DFT results

1. rutile VO2 (P42/mnm): r²SCAN+rVV10 density of states within about 0.2 eV of the Fermi level 0.456 states/eV per atom, spin polarisation near the Fermi level 100 %, largest spin moment on one atom 1.117 μB
2. FeCo4Sn5 (P4/mmm), lattice fixed to that of FeCo4Ga5: r²SCAN+rVV10 density of states within about 0.2 eV of the Fermi level 0.716 states/eV per atom
3. Pd4AuIn (C2/m), (001) in-plane biaxial strain of -1.6%: r²SCAN density of states within about 0.2 eV of the Fermi level 0.401 states/eV per atom, energy relative to the unstrained cell 4.561 meV/atom, mean in-plane stress, positive in tension -2.920 GPa
4. MgLa2CoO6 (R-3), +1.6% strain along [0001], no Poisson relaxation: r²SCAN density of states within about 0.2 eV of the Fermi level 0.571 states/eV per atom, spin polarisation near the Fermi level -100 %, largest spin moment on one atom 0.750 μB
5. Ti3Sn (Pm-3m): MS-B86bl density of states within about 0.2 eV of the Fermi level 1.290 states/eV per atom
6. K2BaPtO4 (I-4m2), (001) in-plane biaxial strain of +1%: r²SCAN density of states within about 0.2 eV of the Fermi level 1.398 states/eV per atom, energy relative to the unstrained cell 1.954 meV/atom, mean in-plane stress, positive in tension 1.774 GPa
7. ordered CuS0.8Te0.2 (I-4): PBEsol density of states within about 0.2 eV of the Fermi level 0.759 states/eV per atom
8. RuRh8 (I4/mmm), (001) in-plane biaxial strain of +2%: PBEsol density of states within about 0.2 eV of the Fermi level 1.143 states/eV per atom, energy relative to the unstrained cell 15.85 meV/atom, mean in-plane stress, positive in tension 9.237 GPa
9. CoAg4Cu3 (P3m1), +1.5% equibiaxial strain in (10-10), other strain components zero: r²SCAN density of states within about 0.2 eV of the Fermi level 0.387 states/eV per atom, spin polarisation near the Fermi level -27.60 %, largest spin moment on one atom 2.082 μB, energy relative to the unstrained cell 4.852 meV/atom, mean in-plane stress, positive in tension 3.692 GPa
10. Sc3Pd4Zn2 (C2/m): PBEsol density of states within about 0.2 eV of the Fermi level 0.494 states/eV per atom, shear modulus (Hill average) 36.58 GPa, Young's modulus (Hill average) 99.60 GPa, Poisson's ratio (Hill average) 0.361, longitudinal speed of sound in a polycrystal 4.654 km/s, transverse speed of sound in a polycrystal 2.170 km/s
11. CsMnOSe (P4/nmm), lattice fixed to that of TlMnOSe: PBEsol density of states within about 0.2 eV of the Fermi level 0.618 states/eV per atom, spin polarisation near the Fermi level 79.66 %, largest spin moment on one atom 3.434 μB
12. Zr2Co2Ni (Immm): r²SCAN density of states within about 0.2 eV of the Fermi level 1.112 states/eV per atom